Computed values

BEEF-vdW gives In2YMgO (P4/mmm, tetragonal) (remark: doubtful: the cell and its end members may not have kept one structure) a mixing enthalpy with respect to Pm-3m MgY3O and Pm-3m MgIn3O of -243.0 meV per atom. GGA-PBEsol predicts that InY2MgO (P4/mmm, tetragonal) (remark: doubtful: the cell and its end members may not have kept one structure) has a mixing enthalpy with respect to Pm-3m MgY3O and Pm-3m MgIn3O of -212.1 meV per atom.